DFT results

## Si, substitutional Mo, defect charge -1, spin moment 1 μ_B, 1×10²⁰ defects per cm³, phonon-electron scattering not included
r2SCAN + T-matrix and Boltzmann transport results
remark: this method missed its lab check on dopants that give free carriers; leaves out scattering by the defect's spin or reorientation; sensitive to a small gap between the defect's levels
avg. phonon-defect scattering rate (ΔM only, f = 1 THz): 0.17 ns⁻¹
avg. phonon-defect scattering rate (ΔM only, f = 1.5 THz): 1.1 ns⁻¹
avg. phonon-defect scattering rate (ΔM only, f = 2 THz): 5.4 ns⁻¹
avg. phonon-defect scattering rate (ΔM only, f = 3 THz): 150 ns⁻¹
avg. phonon-defect scattering rate (ΔM only, f = 4 THz): 94 ns⁻¹
avg. phonon-defect scattering rate (ΔM only, f = 6 THz): 52 ns⁻¹

## ZnInGaO4 (R3m), Au on Zn's site, ordered model, charge +1, no free-carrier scattering, 1e20 defects/cm³
r2SCAN + T-matrix and Boltzmann transport results
remark: this method missed its lab check on dopants that give free carriers; the real, disordered material conducts heat much less well
avg. phonon-defect scattering rate (ΔM only, f = 1.5 THz): 5.2 ns⁻¹

## beta-Ga2O3 (C2/m), Si on O's site, threefold (two tetrahedral Ga neighbors) O site, neutral, Si relaxed off the site, 1e20 defects/cm³
r2SCAN + T-matrix and Boltzmann transport results
remark: this method missed its lab check; the longest shear waves are probably too slow
avg. phonon-defect scattering rate (ΔM only, f = 1 THz): 0.0023 ns⁻¹

## sapphire (Al2O3), Bi atom occupying an Al lattice site, charge state +2, free-carrier scattering neglected, defect concentration 1 × 10²⁰ cm⁻³
HSE06 (partly with r2SCAN force constants) + T-matrix and Boltzmann transport results
remark: the same calculation in r2SCAN missed its lab check on dopants that give free carriers
avg. phonon-defect scattering rate (ΔM only, f = 2 THz): 6.6 ns⁻¹
avg. phonon-defect scattering rate (ΔM only, f = 3 THz): 150 ns⁻¹
avg. phonon-defect scattering rate (ΔM only, f = 4 THz): 480 ns⁻¹
avg. phonon-defect scattering rate (ΔM only, f = 6 THz): 75 ns⁻¹
avg. phonon-defect scattering rate (ΔM only, f = 8 THz): 67 ns⁻¹
avg. phonon-defect scattering rate (ΔM only, f = 12 THz): 42 ns⁻¹

## bixbyite In2O3 (No. 206), Be atom occupying an In lattice site, In site with C2 symmetry, +3 charge state, Be off-center, free-carrier scattering neglected, defect concentration 1×10²⁰ cm⁻³
r2SCAN + T-matrix and Boltzmann transport results
remark: this method missed its lab check on dopants that give free carriers
avg. phonon-defect scattering rate (ΔM only, f = 0.5 THz): 0.013 ns⁻¹
avg. phonon-defect scattering rate (ΔM only, f = 1 THz): 0.19 ns⁻¹
avg. phonon-defect scattering rate (ΔM only, f = 1.5 THz): 0.88 ns⁻¹
avg. phonon-defect scattering rate (ΔM only, f = 2 THz): 2.5 ns⁻¹
avg. phonon-defect scattering rate (ΔM only, f = 3 THz): 11 ns⁻¹
avg. phonon-defect scattering rate (ΔM only, f = 4 THz): 35 ns⁻¹